Q: What does r²SCAN give for a Ta$_3$Au/GaP (110) Schottky junction?
A: The specific interfacial energy is 0.73 J m-2.

Q: What does r²SCAN give for a TiSi/Si (001) Schottky junction, with interfacial Mo?
A: The specific interfacial energy is 1.31 J m-2.

Q: What does r²SCAN give for a Nb$_6$C$_5$/Si (001) Schottky junction?
A: The specific interfacial energy is 1.30 J m-2.

Task: estimate the r²SCAN result for a ScNi$_2$Ga/c-BN (110) Schottky junction.
Answer: specific interfacial energy 2.97 J m-2